formula & symmetry & system & functional & ionisation energy [eV] \\
\hline
(010) monoclinic InGaAl2P2Sb2 surface & Cm, No. 8 & 6.2 Å slab & HSE06@PBE & 5.25 \\